First-principles data

compound	space group	case	theory	remark	ω_max(Γ) [cm^-1]
ordered BeHg0.5Zn0.5S2	No. 156	-	DFT (PBEsol)	without LO-TO splitting	609
CaO6Sc2Sn	No. 146	-	MACE-MPA-0 (machine-learned potential)	without LO-TO splitting	620
CW	No. 63	-	r2SCAN meta-GGA	without LO-TO splitting	589
Na2NiO2	No. 166	-	DFT (PBEsol)	without LO-TO splitting	441
Cs2H9Mg3Rb	No. 166	-	MACE-MPA-0 (machine-learned potential)	without LO-TO splitting	1249
La2MgNZn	No. 123	-	r2SCAN meta-GGA	without LO-TO splitting	519
AgCu4Nb	No. 216	-	DFT (PBEsol)	without LO-TO splitting	364
AgK2O2Rb	No. 139	-	r2SCAN meta-GGA	without LO-TO splitting	520
La2O6SnSr	No. 148	-	DFT (PBEsol)	without LO-TO splitting	604
Al5P4As	I-4m2	-	PET-OMAD-S (machine-learned potential)	without LO-TO splitting	466
Ag2I4InNa	No. 10	-	PET-MAD-S 1.6 (machine-learned potential)	without LO-TO splitting	122
Sn4SSe2Te	Cmmm	on the lattice of Pb4SSe2Te	SevenNet-0 (machine-learned potential)	without LO-TO splitting	143
BaNiO3	No. 186	uniaxially strained by +2.4% along [1-100], zero transverse strain	r2SCAN meta-GGA	without LO-TO splitting	641
Ag2GaZn	No. 119	-	DFT (PBEsol)	without LO-TO splitting	175
AuNiRuV	No. 47	-	PET-OMat-S (machine-learned potential)	without LO-TO splitting	239
MgTe	R-3m	-1% uniaxial strain along [11-20]	HSE06+D3	without LO-TO splitting	262